Simulation summary

[PBE] SiGe (11-20) surface in R-3m, slab thickness 6.0 Å, H-passivated: surface energy referenced to the bulk and molecular H₂ = 0.230 J m-2
[SevenNet-l3i5 (machine-learned potential)] Si₃GeSn₂ (11-20) surface in P3m1, slab thickness 6.3 Å, H-passivated: surface energy referenced to the bulk and molecular H₂ = 0.385 J m-2